{"compound": "InAl6P4As3", "space_group": "R3m", "method": "r2SCAN", "cell parameter a [Å]": 3.975, "lattice parameter c [Å]": 68.28}
{"compound": "AgSbSe3", "space_group": "C2/m", "system": "(100) surface, 6.8 Å film", "method": "r2SCAN", "remark": "doubtful", "work function [eV]": 5.3}
{"compound": "trigonal AlInSc4N6", "space_group": "No. 156", "system": "nitrogen-site carbon (C(N)) (site 1 of 6), 1 in 24", "method": "r2SCAN", "remark": "doubtful", "theoretical largest spacing between adjacent energy levels near the Fermi level [eV]": 0.709}
{"compound": "rhombohedral ScHCl", "space_group": "No. 166", "system": "neutral vacancy on the chlorine sublattice (V(Cl)), 24-atom cell, from the pure elements", "method": "r²SCAN+D3(BJ)-ATM", "remark": "doubtful: it includes the strain energy of another functional's geometry", "energy of formation [eV]": 4.6}